(NH4)2CrO4 (C2/m): theory against experiment

Formation energy. Experiment gives -1152 kJ/mol, or -0.796 eV/atom (formation enthalpy, 298 K), -1167.3 kJ/mol, or -0.80655 eV/atom (formation enthalpy, 298 K) and -276.9 kcal/mol, or -0.8005 eV/atom (formation enthalpy, 298 K). Calculations give -0.968 eV/atom with r2SCAN+rVV10.

Density. Measurements give 1.9 g/cm³ (from specific gravity). Calculations give 1.99 g/cm³ with r2SCAN+rVV10.